Computed values

1. Co1 Fe3 Ni8 [P2/m, #10]: r2SCAN density of states N(E) averaged over approximately EF ± 0.4 eV 0.560 states/eV per atom, near-EF spin polarization -47.51 %, largest single-site spin moment (m_max) 3.197 μB
2. Al3 Pd5 [Pbam, #55], -1.5% biaxial strain in the (010) plane: PBEsol density of states N(E) averaged over approximately EF ± 0.4 eV 0.295 states/eV per atom, E(ε) − E(0) 6.219 meV per atom, avg. in-plane stress (+ = tension) -4.762 GPa
3. C1 N1 Zr2 [R-3m, #166]: PBEsol density of states N(E) averaged over approximately EF ± 0.4 eV 0.252 states/eV per atom, energy relative to the ordered P-3m1 structure -25.64 meV per atom
4. Ta5MoC3N3 [Imm2]: PBEsol density of states N(E) averaged over approximately EF ± 0.4 eV 0.262 states/eV per atom
5. Cd5HgTe6 [C2/m], at 2 GPa: LAK (remark: doubtful) density of states N(E) averaged over approximately EF ± 0.4 eV 0.167 states/eV per atom
6. Fe2AlO4 spinel [Fd-3m, #227]: PBEsol (remark: doubtful) density of states N(E) averaged over approximately EF ± 0.4 eV 0.390 states/eV per atom, near-EF spin polarization -83.57 %
7. VFeNiSi [I-4m2], at 4 GPa: PBE density of states N(E) averaged over approximately EF ± 0.4 eV 0.996 states/eV per atom, largest single-site spin moment (m_max) 1.100 μB
8. Fe1 Mo1 Pt2 [Pmmm, #47]: PBEsol density of states N(E) averaged over approximately EF ± 0.4 eV 0.859 states/eV per atom, largest single-site spin moment (m_max) 2.632 μB
9. WTiO4 [P-421m]: PBEsol (remark: doubtful: the average over energy may be far from the value at the Fermi level itself, and can even change the other way) density of states N(E) averaged over approximately EF ± 0.4 eV 0.493 states/eV per atom
10. MgCr6Al2GaAs3 [P-6m2]: TPSS density of states N(E) averaged over approximately EF ± 0.4 eV 0.678 states/eV per atom
11. Co3 S1 Se2 [P4/nmm, #129]: rev-vdW-DF2 (remark: doubtful) density of states N(E) averaged over approximately EF ± 0.4 eV 0.974 states/eV per atom, near-EF spin polarization 13.78 %
12. Ir1 O8 Ru2 V1 [Cmm2, #35]: PBE density of states N(E) averaged over approximately EF ± 0.4 eV 0.503 states/eV per atom
13. C1 Hf1 N1 Zr1 [P1, #1]: PBE density of states N(E) averaged over approximately EF ± 0.4 eV 0.314 states/eV per atom, energy relative to the ordered Pmm2 structure 2.925 meV per atom
14. CsCl-type HgMn, +1% uniaxial strain along [001]: PBEsol density of states N(E) averaged over approximately EF ± 0.4 eV 0.587 states/eV per atom, largest single-site spin moment (m_max) 3.549 μB, E(ε) − E(0) -0.043 meV per atom, uniaxial stress σ (positive in tension) -0.042 GPa; vs experiment: unstrained HgMn (Pm-3m): ordered moment = 3.7 μB (powder, for Mn, neutron diffraction)
15. ZrAs2 [Pnma], +4.5% biaxial strain in the (100) plane: rSCAN density of states N(E) averaged over approximately EF ± 0.4 eV 0.210 states/eV per atom
16. Hf2 O8 Si1 W1 [Pm, #6], at 4.5 GPa: vdW-DF-C09 density of states N(E) averaged over approximately EF ± 0.4 eV 0.228 states/eV per atom
17. manganese dioxide [Pa-3, #205], no spin: rSCAN (remark: doubtful) density of states N(E) averaged over approximately EF ± 0.4 eV 1.121 states/eV per atom
18. WMo3N4 [P63mc]: LDA density of states N(E) averaged over approximately EF ± 0.4 eV 0.393 states/eV per atom
19. ordered TiTa0.5Nb0.5Co4 [R3m, #160], at 7.5 GPa: PBEsol density of states N(E) averaged over approximately EF ± 0.4 eV 1.361 states/eV per atom
20. C4 Ta3 W1 [P-1, #2], C2/m order with 42% unlike pairs: RPBE density of states N(E) averaged over approximately EF ± 0.4 eV 0.330 states/eV per atom
21. Mo3 Re1 S4 Se4 [P3m1, #156]: LDA density of states N(E) averaged over approximately EF ± 0.4 eV 0.263 states/eV per atom
22. Cr5 N6 Ta1 [P-6m2, #187], +1.5% biaxial strain in the (0001) plane: r2SCAN density of states N(E) averaged over approximately EF ± 0.4 eV 0.718 states/eV per atom
23. As3 B2 Sb1 [P-6m2, #187]: r2SCAN+rVV10 density of states N(E) averaged over approximately EF ± 0.4 eV 0.157 states/eV per atom
24. WMn3Co4P4 [Pm], +2.25% biaxial strain in the (100) plane: r2SCAN density of states N(E) averaged over approximately EF ± 0.4 eV 0.432 states/eV per atom, near-EF spin polarization -7.44 %, largest single-site spin moment (m_max) 3.454 μB